PBE0-D3(BJ) gives the gas-phase reaction SnF4(PMe3) → SnF4 + PMe3 a Sn-P bond length to the leaving ligand in the reactant of 2.578 Å, a total Wiberg-Mayer bond order to the leaving ligand of 0.59, a relaxed force constant of the dissociating bond of 110 N/m, a Σq_Bader over the atoms of the leaving ligand, reactant state of 0.38 e and a vertical electronic dissociation energy (unrelaxed fragments) of 229 kJ/mol. PBEsol on HSE06 geometries predicts that an interstitial nitrogen atom in cubic gallium arsenide (charge 0, spin 1/2, about C2v symmetry, nucleus: As with 4 Ga at 2.43 to 2.46 Å, 3.67 Å from the atom with the most spin, mean of 4 alike) has a ⁷⁵As nuclear quadrupole coupling constant of 13.5 MHz and a N↑ − N↓ in the atom's Voronoi cell of 0.025 electrons. LAK on r2SCAN geometries predicts that an O atom (bonded to 1 In and 3 Zn at 2.05 to 2.07 Å) in amorphous InGaZnO4 of low density (5.24 g/cm³) (defect-free, quenched sample 1) (remark: such values missed their lab check; a learned potential made the glass) has a C_Q (e²qQ/h) of ¹⁷O of 2.47 MHz. RPBE predicts that H impurity at the Sigma 11 (113) symmetric tilt boundary about [1-10] in fcc Rh (one solute atom per 0.84 nm²) (remark: only its sign in r2SCAN was checked against measurements) has a solute-induced change in the work of separation per solute atom in the Rice-Wang model, solute staying where cleavage leaves it (negative = embrittling) of -0.64 eV. r2SCAN-D4//ωB97X-D3(BJ) gives the gas-phase reaction Si(CH3)3(NHSi(CH3)3) + Si(OH)(OSiH3)3 → Si(OH)(CH3)3 + Si(CH3)3(NHSi(OSiH3)3) (second reactant: a molecular model of a lone silanol; surface modeled: silica) (remark: not checked against measurements) a ΔH<sub>rxn</sub> at 298 K of -9.8 kJ/mol. HSE06 on r2SCAN geometries predicts that an O atom (bonded to 1 Ga and 3 Zn; 3.37 Å from the defect) at an O vacancy (charge 0; the missing O was bonded to 1 In, 1 Ga and 2 Zn; nearest metals Zn at 1.6 Å, Ga at 1.8 Å, Zn at 1.8 Å, In at 2.9 Å and Zn at 3.4 Å) in amorphous In-Ga-Zn-O (In:Ga:Zn = 2:1:2) (remark: such values missed their lab check; a learned potential made the glass; the sign means little, as η is near 1) has a C_Q (e²qQ/h) of ¹⁷O of -2.58 MHz. rev-vdW-DF2 predicts that the reaction RuO(cymene)* → RuO* + cymene* on Ru(0001) (cymene: p-cymene) (remark: this method puts whole depositions too far uphill) has a Δ<sub>r</sub>E for separately adsorbed species of -0.33 eV. DD-PBE0 gives a-In<sub>2</sub>O<sub>3</sub> with interstitial H (180-atom sample no. 7) (remark: a learned potential made the glass; not checked against measurements; corrected for the glass's own relaxation) an E<sub>c</sub> − E(+1/-1) between the ground-state sites of the two charge states (q = -1: hydride only) of -1.10 eV and a +1/-1 transition level depth below the conduction band edge, from the global-minimum site of each charge state of -0.63 eV.